First-principles data

## Hf2AlB6 [P6/mmm]
r2SCAN meta-GGA results
energy of formation: -0.7 eV/atom

## orthorhombic Mo1 N1 W1 [Pmmn, No. 59]
r2SCAN meta-GGA results
density of states within about 0.4 eV of the Fermi level: 0.340 states/eV per atom
highest zone-centre vibration of the computed cell: 580.9 cm⁻¹
energy of mixing from Mo2N and W2N in the Pmmn structure: 9.442 meV/atom

## monoclinic Te2 Zr1 [P21/m, No. 11]
PET-OMAD-S (machine-learned potential) results
remark: without LO-TO splitting
top optical phonon: 205 cm-1

## HfSnO4 [Cmmm]
BEEF-vdW results
volume: 13 Å³/atom

## orthorhombic Mn1 O6 Pt3 [Cmmm, No. 65]
HSE06 hybrid DFT results
remark: not the ground state
net moment: 0.5 μB/atom

## cubic Mn1 Ni1 Ta1 Ti1 [F-43m, No. 216], biaxially strained by -1% in the (001) plane
r2SCAN+SOC results
density of states within about 0.2 eV of the Fermi level: 1.071 states/eV per atom
mean Fermi velocity: 2.774 10⁵ m/s
energy relative to the unstrained cell: 2.096 meV/atom
mean in-plane stress, positive in tension: -2.468 GPa

## monoclinic O4 Te1 Zn1 [P2/c, No. 13], biaxially strained by +1.2% in the (010) plane
MACE-MPA-0 (machine-learned potential) results
lowest optical phonon at the zone centre (negative if imaginary): 88.30 cm⁻¹

## rhombohedral Ga3 In1 P1 Sb3 [R3m, No. 160]
DFT (PBEsol) results
volume: 28 Å³/atom